compound  case  method  remark  result
the aqueous reaction H3PO4 + Zn(OH)(OSn(OH)3)(H2O)2 → Zn(OH)(OP(O)(OH)2)(H2O)2 + Sn(OH)4  undissociated molecules at 1 mol/L in pure water, no explicit solvent  ωB97M-V/SMD//B3LYP-D4  checked against only a few measurements  Gibbs energy of reaction at 25 °C -73.5 kJ/mol; electronic energy of reaction -61.9 kJ/mol
the aqueous reaction H2O2 + H16GeSi9 (SMILES [SiH2]1[SiH]2[SiH2][SiH]3[SiH2][SiH]1[SiH2][GeH]([SiH2]2)[SiH2]3) → H2O + H16GeOSi9 (SMILES [O]1[SiH2][SiH]2[SiH2][SiH]3[SiH2][SiH]([SiH2]2)[SiH2][GeH]1[SiH2]3)  undissociated molecules at 1 mol/L in pure water, no explicit solvent  ωB97M-V/C-PCM//B3LYP-D4  checked against only a few measurements  Gibbs energy of reaction at 25 °C -393.1 kJ/mol
solution-phase reaction H3PO4 + Ge(OH)(GeH3)3 → H2O + P(O)(OH)2(OGe(GeH3)3) with water as the solvent  undissociated solutes at 1 mol L⁻¹ in pure water, no explicit solvent molecules  ωB97M-V/C-PCM//B3LYP-D4  checked against only a few measurements  Gibbs energy of reaction at 25 °C -5.3 kJ/mol
forward reaction of the aqueous equilibrium Si(NH2)3(NHSi(NH2)3) + H2O ⇌ Si(NH2)4 + Si(OH)(NH2)3  undissociated solutes at 1 mol L⁻¹ in pure water, no explicit solvent molecules  DLPNO-CCSD(T)/CBS//B3LYP-D4 plus ωB97M-V/SMD solvation  checked against only a few measurements  Gibbs energy of reaction at 25 °C -43.1 kJ/mol
the aqueous reaction H2O2 + Zn(OH)(OZn(OH)(H2O)2)(H2O)2 → Zn(OH)(OOH)(H2O)2 + Zn(OH)2(H2O)2  undissociated molecules at 1 mol/L in pure water, no explicit solvent  ωB97M-V/SMD//B3LYP-D4  checked against only a few measurements  Gibbs energy of reaction at 25 °C 54.6 kJ/mol; electronic energy of reaction 77.5 kJ/mol
aq. reaction forming Si(OH)4 plus SnF(OH)3 from HF plus Sn(OH)3(OSi(OH)3)  undissociated solutes at 1 mol L⁻¹ in pure water, no explicit solvent molecules  LC-ωPBE-D3(BJ)/SMD//B3LYP-D4  checked against only a few measurements; the continuum hydrates HF too weakly  Gibbs energy of reaction at 25 °C -30.2 kJ/mol
transformation of S(O)2(OH)(OOH) plus SiH2(SiH3)2 into H2SO4 plus SiH(OH)(SiH3)2 under aqueous conditions  undissociated solutes at 1 mol L⁻¹ in pure water, no explicit solvent molecules  PBE0-D3(BJ)/SMD//B3LYP-D4  checked against only a few measurements  Gibbs energy of reaction at 25 °C -415.0 kJ/mol
solution-phase reaction H3PO4 + GeF(OH)3 → HF + P(O)(OH)2(OGe(OH)3) with water as the solvent  undissociated solutes at 1 mol L⁻¹ in pure water, no explicit solvent molecules  r2SCAN-D4/SMD//B3LYP-D4  checked against only a few measurements; the continuum hydrates HF too weakly  Gibbs energy of reaction at 25 °C 31.0 kJ/mol
transformation of Si(OH)(NH2)(SiH3)2 plus H2O into Si(OH)2(NH2)(SiH3) plus SiH4 under aqueous conditions  undissociated solutes at 1 mol L⁻¹ in pure water, no explicit solvent molecules  ωB97M-V/C-PCM//B3LYP-D4  checked against only a few measurements  Gibbs energy of reaction at 25 °C -125.4 kJ/mol
the aqueous reaction Si(OH)3(CH3) + HF → CH4 + SiF(OH)3  undissociated molecules at 1 mol/L in pure water, no explicit solvent  DLPNO-CCSD(T)/CBS//B3LYP-D4 plus ωB97M-V/SMD solvation  checked against only a few measurements; the continuum hydrates HF too weakly  Gibbs energy of reaction at 25 °C -135.2 kJ/mol
transformation of HCl plus Si(OH)(OSiH3)3 into SiH3(OH) plus SiCl(OH)(OSiH3)2 under aqueous conditions  undissociated solutes at 1 mol L⁻¹ in pure water, no explicit solvent molecules  ωB97M-V/SMD//B3LYP-D4  checked against only a few measurements  Gibbs energy of reaction at 25 °C 17.0 kJ/mol; electronic energy of reaction 18.0 kJ/mol
aqueous reaction H2O + Si(OH)3(OSi(OH)2(OSi(OH)3)) → Si(OH)4 + Si(OH)3(OSi(OH)3)  undissociated solutes at 1 mol L⁻¹ in pure water, no explicit solvent molecules  PBE0-D3(BJ)/SMD//B3LYP-D4  checked against only a few measurements  Gibbs energy of reaction at 25 °C 9.4 kJ/mol
transformation of SiHF(SiH3)2 plus H2O2 into SiHF(SiH3)(OSiH3) plus H2O under aqueous conditions  undissociated solutes at 1 mol L⁻¹ in pure water, no explicit solvent molecules  PBE0-D3(BJ)/SMD//B3LYP-D4  checked against only a few measurements  Gibbs energy of reaction at 25 °C -500.8 kJ/mol
aq. reaction forming SiF4 plus B(OH)3 from HF plus SiF3(OB(OH)2)  undissociated solutes at 1 mol L⁻¹ in pure water, no explicit solvent molecules  r2SCAN-D4/SMD//B3LYP-D4  ωB97M-V favors borates' fluorination far too much, to judge by measurements; the continuum hydrates HF too weakly  Gibbs energy of reaction at 25 °C -29.8 kJ/mol
reaction between H3PO4 and Ge(OH)2(GeH3)2 in aqueous solution giving P(O)(OH)2(OGe(OH)2(GeH3)) and GeH4  undissociated solutes at 1 mol L⁻¹ in pure water, no explicit solvent molecules  DLPNO-CCSD(T)/CBS//B3LYP-D4 plus ωB97M-V/SMD solvation  checked against only a few measurements  Gibbs energy of reaction at 25 °C -29.9 kJ/mol
the aqueous reaction H3PO4 + SiF3(OH) → H2O + SiF3(OP(O)(OH)2)  undissociated molecules at 1 mol/L in pure water, no explicit solvent  DLPNO-CCSD(T)/CBS//B3LYP-D4 plus ωB97M-V/SMD solvation  checked against only a few measurements  Gibbs energy of reaction at 25 °C 22.6 kJ/mol
transformation of HF plus SiH(NH2)2(NHSiH3) into SiH3(NH2) plus SiHF(NH2)2 under aqueous conditions  undissociated solutes at 1 mol L⁻¹ in pure water, no explicit solvent molecules  LC-ωPBE-D3(BJ)/SMD//B3LYP-D4  checked against only a few measurements; the continuum hydrates HF too weakly  Gibbs energy of reaction at 25 °C -79.2 kJ/mol
transformation of Si(NH2)(NHSiH3)3 plus H2O into SiH3(NH2) plus Si(OH)(NH2)(NHSiH3)2 under aqueous conditions  undissociated solutes at 1 mol L⁻¹ in pure water, no explicit solvent molecules  LC-ωPBE-D3(BJ)/SMD//B3LYP-D4  checked against only a few measurements  Gibbs energy of reaction at 25 °C -31.7 kJ/mol
the aqueous reaction HCl + Sn(OH)3(OGa(OH)2(H2O)) → GaCl(OH)2(H2O) + Sn(OH)4  undissociated molecules at 1 mol/L in pure water, no explicit solvent  LC-ωPBE-D3(BJ)/SMD//B3LYP-D4  checked against only a few measurements  Gibbs energy of reaction at 25 °C -64.0 kJ/mol
the aqueous reaction HF + Sn(OH)3(OSnF(OH)2) → SnF2(OH)2 + Sn(OH)4  undissociated molecules at 1 mol/L in pure water, no explicit solvent  ωB97M-V/SMD//B3LYP-D4  checked against only a few measurements; the continuum hydrates HF too weakly  Gibbs energy of reaction at 25 °C -26.4 kJ/mol; electronic energy of reaction -8.4 kJ/mol
the aqueous reaction Si(CH3)(OSiH3)3 + S(O)2(OH)(OOH) → Si(OCH3)(OSiH3)3 + H2SO4  undissociated molecules at 1 mol/L in pure water, no explicit solvent  r2SCAN-D4/SMD//B3LYP-D4  checked against only a few measurements  Gibbs energy of reaction at 25 °C -333.4 kJ/mol
the aqueous reaction HBr + InCl2(SbH2)(H2O) → InBrCl2(H2O) + SbH3  undissociated molecules at 1 mol/L in pure water, no explicit solvent  PBE0-D3(BJ)/SMD//B3LYP-D4  checked against only a few measurements  Gibbs energy of reaction at 25 °C -21.3 kJ/mol
solution-phase reaction H2O + Y(OH)2(OYF(OH)(H2O))(H2O) → YF(OH)2(H2O) + Y(OH)3(H2O) (H2O solvent)  undissociated solutes at 1 mol L⁻¹ in pure water, no explicit solvent molecules  LC-ωPBE-D3(BJ)/SMD//B3LYP-D4  checked against only a few measurements  Gibbs energy of reaction at 25 °C 43.6 kJ/mol
transformation of SiHF2(SiH3) plus H2O into SiHF2(OH) plus SiH4 under aqueous conditions  undissociated solutes at 1 mol L⁻¹ in pure water, no explicit solvent molecules  ωB97M-V/C-PCM//B3LYP-D4  checked against only a few measurements  Gibbs energy of reaction at 25 °C -140.3 kJ/mol